First-principles data

When the symmetric Σ17 (530)[001] tilt boundary in bcc Mo with Ni atoms at the interface (substituting for Mo, 3.46 solute atoms per nm²) is calculated with DFT-r2SCAN, the minimum Ni-Mo internuclear distance is 2.37 Å, the q_Bader(Ni solute) is -0.68 e and the dilation normal to the GB plane relative to the clean GB is -0.21 Å.